Computed values

formula; symmetry; case; functional; remark; result
monoclinic Ga2InTeSe2; #8; sheet, 2L; HSE06+D3(BJ); doubtful; E_vac − E_VBM 5.53 eV
HfTi2Al2; -; (100) film, about 7 Å thick (on the ordered crystal's own axes), with Mg for the outermost Al; HSE12s; doubtful; density of states within about 0.2 eV of the Fermi energy 0.632 states/eV per atom